According to rev-vdW-DF2 with spin-orbit coupling, AbA BcB-stacked Janus bilayer MoSSe (S-Mo-Se/Se-Mo-S) (1 GPa pressure applied perpendicular to the layers, first letter is the lowest site, anion sites in capitals) (remark: not checked against measurements) has a K-point splitting of the top two valence bands of 63 meV and an avg. ESP at upper-layer atoms minus avg. ESP at lower-layer atoms of -47.7 mV.